Simulation summary

[r2SCAN+D4] H2InIBr4 (P1, #1): volume = 31 Å³ per atom
[PBEsol] MgAg2SnSe4 (P-42m, #111), uniaxial [001] strain of +1.5%: volume = 27 Å³ per atom
[HSE06] NaAlSe2 (C2/c, #15), biaxial ε∥ = -0.8%, (001) plane: volume = 25 Å³ per atom
[HSE06] Cd3Zn4Se7 (R3m, #160), biaxial ε∥ = +1%, (0001) plane: volume = 26 Å³ per atom